DFT results

HSE06 on r2SCAN+rVV10 geometries predicts that tetragonal (P42/nmc) Hf0.5Zr0.5O2 co-doped with 6.25 at.% Ba and 12.5 at.% Nb (cation basis) (stress-free, one quasi-random Hf13Zr13Nb4Ba2O64 cell) (remark: the same calculation in r2SCAN+rVV10 missed its lab check; the tetragonal cell is distorted, and is tetragonal only on average) has an energy relative to the polar Pca21 phase of -15.4 meV per formula unit.

DD-r2SCAN predicts that the F–H complex (F_O–H_i) in HZO (HfZrO4) [No. 7] (on the O site with 1 Hf + 2 Zr neighbours at a mean 2.11 Å, net spin 1 μB at charge +1 and 0 μB at charge 0, in a metastable form at charge 0) (remark: one charge is never the lowest (negative U); such values missed their lab check) has a vertical photoionization energy (electron release from charge 0) of 2.07 eV.

r2SCAN meta-GGA gives an In atom (bonded to 6 O; 3.99 Å from the defect) at interstitial H (charge -1; as H on metal; nearest metals Zn at 1.6 Å, Zn at 1.8 Å, Zn at 3.0 Å, Zn at 3.6 Å and Ga at 3.7 Å) in a-InGaZnO (In:Ga:Zn = 3:1:2) (remark: not checked against measurements; a learned potential made the glass; usually not the lowest form at this charge; includes a lasting rearrangement of the glass; without the cell's charged background, about 0.2 eV higher per unit of positive charge; with the core hole its sign may differ) an initial-state In 1s binding-energy shift (relative to its element's mean in the defect-free film) of -0.14 eV and an initial-state In 1s binding-energy shift (relative to the same atom without the defect) of -0.03 eV.

rev-vdW-DF2 on r2SCAN+rVV10 geometries predicts that one cadmium atom on an unsupported GaSe monolayer with one selenium vacancy on the upper side (remark: the same calculation in r2SCAN+rVV10 missed its lab check; a lower state that displaces an atom of the sheet isn't counted) has a binding energy (at its deepest site, against the free atom, positive if bound) of 0.25 eV and an energy relative to an adatom on the pristine sheet (at its deepest site) of -0.13 eV.

rev-vdW-DF2 gives the reaction MoO2(acac)2* → MoO(acac)2* + O* on Mo(321) precovered with 7.8 O per nm² (1.67 nm² cell, acac: acetylacetonate) (remark: this method missed its lab check on clean surfaces' barriers; the barrier may be far too high, as the top wasn't joined to the reactant; no saddle, as the path falls straight to the products) an energy of the proposed path's top above the adsorbed reactant of 0.36 eV and an energy of the proposed path's top relative to the gas-phase reactant of -3.19 eV.

r2SCAN ΔSCF on r2SCAN+rVV10 geometries gives a surface O atom (bonded to 2 Ga and In, and to In of the adsorbate; 2.7 Å below the adsorbate-free surface's top heavy atom) beside the adsorbed product of the step O-InCl2* + H2O → O-InCl(OH)* + HCl (earlier: InCl3 monomer binds at O-H and loses Cl as HCl) on a-InGaZnO4 (6.9 OH/nm²) (coverage 0.86 per nm²) (remark: its lab check passed, but had no case like this; one small patch, and a learned potential made the glass; the surface is metastable, as it has a lower form; the product may have lower forms) a core-level O 1s binding energy (from the vacuum level of the adsorbate-free surface, calibrated to one measured line) of 535.23 eV, a core-level O 1s binding-energy shift (relative to the substrate's own line) of 0.68 eV, an initial-state part of the O 1s shift (relative to the substrate's own line) of 0.50 eV and a final-state (screening) part of the O 1s shift (relative to the substrate's own line) of 0.18 eV.

HSE06 on r2SCAN geometries predicts that an O atom (bonded to 2 Ga and 1 Zn; 2.87 Å from the defect) at an O vacancy holding two H (charge +2; as one H on metal and a hydroxyl; the missing O was bonded to 2 Ga and 1 Zn; nearest metals Ga at 1.7 Å, Zn at 2.0 Å, Ga at 2.5 Å, Zn at 2.9 Å and Ga at 3.1 Å) in a-GaZnO (Ga:Zn = 2:1) (remark: such values missed their lab check; a learned potential made the glass; includes a lasting rearrangement of the glass) has a quadrupole coupling C_Q of ¹⁷O of 4.80 MHz.

RPBE//rev-vdW-DF2 gives Co(CO)3(NO)* → Co(CO)3* + NO* on Si-terminated CoSi2(111) with 2.7 N(CH3)2 nm⁻² preadsorbed (1.12 nm² cell) (remark: any barrier to entering the layer is left out; DFT didn't follow the whole path) an energy of the transition state relative to the gas-phase reactant of 1.44 eV.